First-principles data

At the r2SCAN meta-GGA level, orthorhombic RuNb$_5$ in Cmmm, no. 65 (+4.5% shear, axes [001] and [100]) shows a mean nearest-neighbour distance of 2.756 Å, a minimum distance from Nb to its nearest neighbors of 2.756 Å and a longest center-to-vertex distance in the Nb coordination polyhedron of 3.339 Å.
According to r2SCAN meta-GGA, Mg2HfZrCo2Ga2 in P-4m2 (on the lattice of Mg2HfZrRh2Ga2) has a mean nearest-neighbour distance of 2.796 Å and an average Co-site bond length (14 nearest neighbors) of 2.994 Å.
According to DFT (PBEsol), tetragonal Zr$_2$CuSb$_3$ in P$\bar{4}$m2, no. 115 (+2% (001) biaxial strain, out-of-plane dimension fixed) has a mean nearest-neighbour distance of 2.905 Å, a minimum distance from Zr to its nearest neighbors of 2.959 Å and a longest center-to-vertex distance in the Zr coordination polyhedron of 3.095 Å.
According to r2SCAN meta-GGA, tetragonal NbTl$_2$O$_3$F in I4mm, no. 107 (-1.5% strain along [100], no Poisson relaxation) has a mean nearest-neighbour distance of 2.210 Å and a longest center-to-vertex distance in the Nb coordination polyhedron of 2.241 Å.
At the DFT (PBEsol) level, cubic Ga$_3$Lu in Pm$\bar{3}$m, no. 221 (cell parameters taken from UGa$_3$) shows a mean nearest-neighbour distance of 2.969 Å and an average Lu-site bond length (12 nearest neighbors) of 2.969 Å.
According to HSE06 hybrid DFT, tetragonal ordered Cs$_{1.5}$Rb$_{0.5}$Se in P$\bar{4}$m2, no. 115 (cell parameters taken from Cs$_3$RbS$_2$) has a mean nearest-neighbour distance of 3.489 Å and an average Se-site bond length (8 nearest neighbors) of 3.499 Å.
According to r2SCAN meta-GGA, rhombohedral Nb$_8$TaZr$_3$ in R3m, no. 160 (cell parameters taken from Zr$_3$TaCr$_8$) has a mean nearest-neighbour distance of 2.629 Å and an average Nb-site bond length (6 nearest neighbors) of 2.494 Å.
According to r2SCAN+D3(BJ), trigonal ordered Zr$_{0.2}$Ti$_{0.8}$Se$_2$ in P$\bar{3}$m1, no. 164 (cell parameters taken from ZrTi$_4$S$_{10}$) has a mean nearest-neighbour distance of 2.533 Å and an average Se-site bond length (3 nearest neighbors) of 2.533 Å.